First-principles data

Q: What does r²SCAN give for AlFeCu₂O₄ in No. 162 (remark: doubtful: the cells may be in different spin or electronic states, so their differences needn't come from the stated change)?
A: The configurational energy (P3̄m1 ordering taken as zero) is -52.44 meV/atom.

Q: What does PBEsol give for CaCePd2As2 in Pnnm?
A: The configurational energy (P3̄m1 ordering taken as zero) is 9.508 meV/atom.

Q: What does PBEsol give for ZrTaCSn in P3m1 (P3m1 order with 17% unlike pairs) (remark: doubtful)?
A: The configurational energy (P3̄m1 ordering taken as zero) is 4.379 meV/atom.

Q: What does PET-OMat-S (machine-learned potential) give for ordered Hf₀.₂₅Zr₀.₇₅P in No. 187 (20% unlike-species pairs, P6̄m2 ordering)?
A: The configurational energy (P3̄m1 ordering taken as zero) is -0.761 meV/atom.

Q: What does r²SCAN give for SnPt3Te8 in P2/m (remark: doubtful: it includes the strain energy of another functional's geometry)?
A: The configurational energy (P3̄m1 ordering taken as zero) is 3.846 meV/atom.

Q: What does PBEsol give for Zr3TaC2 in C2/m (remark: doubtful: the cells may differ in a second way, such as a distortion that only some of them made, so their differences needn't come from the stated change)?
A: The configurational energy (P3̄m1 ordering taken as zero) is -29.52 meV/atom.

Task: estimate the r²SCAN result for MnFe in P6mm (remark: doubtful: the cells may be in different spin or electronic states, so their differences needn't come from the stated change).
Answer: configurational energy (P3̄m1 ordering taken as zero) -416.3 meV/atom

Task: estimate the HSE06 result for LiScTe2 in Imm2 (remark: doubtful: it includes the strain energy of another functional's geometry).
Answer: configurational energy (P3̄m1 ordering taken as zero) 41.35 meV/atom

Task: estimate the HSE06 result for ordered Al₀.₅Ga₀.₅N in No. 166.
Answer: configurational energy (P3̄m1 ordering taken as zero) 4.975 meV/atom

Q: What does HSE06 give for Ag2InGaO4 in P312 (remark: doubtful: it includes the strain energy of another functional's geometry)?
A: The configurational energy (P3̄m1 ordering taken as zero) is -27.60 meV/atom.